{"formula": "(010) Y2ScIn3Se6 surface", "sg": "C2/m", "case": "film thickness 12.0 Å", "xc": "MS1", "electron affinity [eV]": 2.86}
{"formula": "KCeSe4", "sg": "P4/nbm", "case": "(100) surface, 12.5 Å film", "xc": "HSE06", "remark": "doubtful", "electron affinity [eV]": 3.24}
{"formula": "ordered GaTe0.5S0.5", "case": "gallium-site zinc (Zn_Ga) (next to 1 Ga, 1 S and 2 Te) in a sheet, 1 out of 16", "xc": "HSE06", "remark": "doubtful", "electron affinity [eV]": 5.22}
{"formula": "BaNb2O6", "sg": "Pbam", "case": "(100) surface, 6.1 Å film", "xc": "r²SCAN+D3(BJ)-ATM", "electron affinity [eV]": 3.13}